Simulation summary

According to r2SCAN meta-GGA, ferroelectric CsH2AsO4 has an average second-order on-site IFC of Cs atoms of 32 N/m, an average second-order on-site IFC of H atoms of 174 N/m, an average second-order on-site IFC of As atoms of 813 N/m and an average second-order on-site IFC of O atoms of 312 N/m.

At the r2SCAN meta-GGA level, Cd3O2S (space group Cc) (remark: signs depend on the cell's orientation) shows a piezoelectric tensor component e11 of 0.55 C/m², a piezoelectric tensor component e12 of -0.58 C/m², a piezoelectric tensor component e13 of -0.06 C/m², a piezoelectric tensor component e15 of 0.37 C/m², a piezoelectric tensor component e24 of 0.39 C/m² and a piezoelectric tensor component e26 of -0.57 C/m².